Simulation summary

MnFeNi6 (P4/mmm) by MEAM (force field) => atomic volume 11 Å^3/atom
Y2RePt3Si4 (P-4m2), +3% biaxial strain in the (001) plane by r²SCAN+SOC => computed energy band gap 0.0 eV
Ba3Cr2O8 (R-3m), +2.25% biaxial strain in the (10-10) plane, other dimensions held by r²SCAN => net magnetic moment μ 0.2 μ_B/atom
In3Al2PSb4 (Cm, #8) by PBEsol (remark: without LO-TO splitting) => ω_max(Γ) 388 cm⁻¹
Pb3ZnSe3Te (Pmm2, #25) by MACE-MPA-0 (machine-learned potential) => formation energy -0.4 eV atom⁻¹
In4AsSb3 (Fmm2, #42) by HSE06 => computed energy band gap 0.2 eV
Ta5WCo4 (P4/mmm, #123) by PBEsol => minimum optical phonon frequency ω_min at the Γ point (imaginary modes negative) 33.90 cm⁻¹
NbOF2 (P4/mmm, #123) by MACE-MPA-0 (machine-learned potential) => K0 114 GPa